Simulation summary

Task: estimate the DFT (r2SCAN) result for a Ga atom (bonded to 4 O; 3.75 Å from the defect) at an O vacancy holding two H (charge 0; as two H on metals; the missing O was bonded to 3 Ga; nearest metals Ga at 1.8 Å, Ga at 2.1 Å, Ga at 2.2 Å, Zn at 3.4 Å and Ga at 3.5 Å) in amorphous Ga-Zn oxide (Ga:Zn = 2:1) (remark: not checked against measurements; a learned potential made the glass; with the core hole its sign may differ).
Answer: initial-state ΔBE(Ga 1s) vs. the Ga mean in the defect-free film -0.15 eV and initial-state Ga 1s core-level binding energy shift relative to the same atom in the defect-free structure -0.34 eV

Q: What does DFT (r2SCAN) give for a Ga atom (bonded to 4 O; 3.65 Å from the defect) at interstitial H (charge +1; as a hydroxyl; nearest metals Ga at 2.4 Å, Ga at 2.4 Å, Ga at 2.7 Å, In at 3.1 Å and Ga at 3.1 Å) in amorphous indium gallium zinc oxide with an atomic ratio of In:Ga:Zn = 1:4:1 (remark: not checked against measurements; a learned potential made the glass; without the cell's charged background, about 0.2 eV higher per unit of positive charge; with the core hole its sign may differ)?
A: The initial-state ΔBE(Ga 1s) vs. the Ga mean in the defect-free film is 0.05 eV and the initial-state Ga 1s core-level binding energy shift relative to the same atom in the defect-free structure is 0.16 eV.

Task: estimate the DFT (r2SCAN) result for a Ga atom (bonded to 4 O; 3.69 Å from the defect) at an O vacancy (charge +2; the missing O was bonded to 1 In and 2 Ga; nearest metals Ga at 2.1 Å, Ga at 2.2 Å, In at 2.9 Å, In at 3.3 Å and Ga at 3.4 Å) in amorphous In-Ga-O with In:Ga = 1:2 (remark: not checked against measurements; a learned potential made the glass; without the cell's charged background, about 0.2 eV higher per unit of positive charge; with the core hole its sign may differ).
Answer: initial-state ΔBE(Ga 1s) vs. the Ga mean in the defect-free film -0.02 eV and initial-state Ga 1s core-level binding energy shift relative to the same atom in the defect-free structure -0.15 eV